| Crystal | Symmetry | System | Method | Surface formation energy [J m⁻²] |
|---|---|---|---|---|
| Ti9GeAs8 | P-6m2 | (11-20) surface | r²SCAN+rVV10 | 1.74 |
| Au2InBi2 | No. 194 | (21-30) slab | r²SCAN+rVV10 | 0.62 |